Computed values

When HfO in P-62m (temperature: 300) is calculated with Boltzmann equation in PET-MAD, on a structure that the potential relaxed and DFT didn't (remark: without scattering by electrons), the κ_lat along the b axis at 300 K from the phonon Boltzmann equation with a machine-learned potential is 39.22 W/m-K and the c-axis phonon thermal conductivity κ_ph at T = 300 K (Boltzmann transport equation, MLFF) is 50.03 W/m-K. When LaLuV2O6 in Pmn21 (temperature: 300) is calculated with Boltzmann equation in PET-OMat, on a structure that the potential relaxed and DFT didn't (remark: without scattering by spins), the κ_lat along the b axis at 300 K from the phonon Boltzmann equation with a machine-learned potential is 3.79 W/m-K and the c-axis phonon thermal conductivity κ_ph at T = 300 K (Boltzmann transport equation, MLFF) is 4.87 W/m-K. When Cu4Sr3O8 in P2_1/c (temperature: 300) is calculated with Boltzmann equation in PET-OMat, on a structure that the potential relaxed and DFT didn't (remark: without scattering by spins), the κ_lat along the b axis at 300 K from the phonon Boltzmann equation with a machine-learned potential is 1.48 W/m-K and the c-axis phonon thermal conductivity κ_ph at T = 300 K (Boltzmann transport equation, MLFF) is 3.91 W/m-K. We ran Boltzmann equation in PET-OMat, on a structure that the potential relaxed and DFT didn't on cubic Gd2O3 (temperature: 300) (remark: without scattering by spins) and found that its κ_lat along the b axis at 300 K from the phonon Boltzmann equation with a machine-learned potential is 8.48 W/m-K and its c-axis phonon thermal conductivity κ_ph at T = 300 K (Boltzmann transport equation, MLFF) is 8.48 W/m-K. Experimentally, Gd2O3 (Ia-3) has a thermal conductivity of 0.1 W/(cm K). When LaSr3O4 in P4/mmm (temperature: 300) is calculated with Boltzmann equation in PET-MAD, on a structure that the potential relaxed and DFT didn't (remark: without scattering by electrons; metallic, and in good metals electrons carry most of the heat; the lattice part leaves out scattering by electrons, so may be too high), the κ_lat along the b axis at 300 K from the phonon Boltzmann equation with a machine-learned potential is 6.44 W/m-K and the c-axis phonon thermal conductivity κ_ph at T = 300 K (Boltzmann transport equation, MLFF) is 7.04 W/m-K. When Heusler SnZrRu2 (temperature: 300) is calculated with Boltzmann equation in PET-MAD, on a structure that the potential relaxed and DFT didn't (remark: without scattering by electrons), the κ_lat along the b axis at 300 K from the phonon Boltzmann equation with a machine-learned potential is 31.13 W/m-K and the c-axis phonon thermal conductivity κ_ph at T = 300 K (Boltzmann transport equation, MLFF) is 31.13 W/m-K. We ran Boltzmann equation in PET-OMat, on a structure that the potential relaxed and DFT didn't on VTa2O6 in P4_2/mnm (temperature: 300, grain: 50) (remark: without scattering by spins) and found that its κ_lat along the b axis at 300 K from the phonon Boltzmann equation with a machine-learned potential is 8.47 W/m-K, its c-axis phonon thermal conductivity κ_ph at T = 300 K (Boltzmann transport equation, MLFF) is 6.83 W/m-K and its orientationally averaged lattice thermal conductivity κ_lat with grain-boundary scattering (d = 50 nm, T = 300 K, ML potential, BTE) is 4.50 W/m-K.